Compound & Symmetry & Case & Method & Substitution energy [eV] \\
\hline
Ba-Pd-Zn compound Ba3Pd4Zn4 & I-42m & In-for-Zn substitution, 1 in every 12 substituted & r²SCAN & -0.31 \\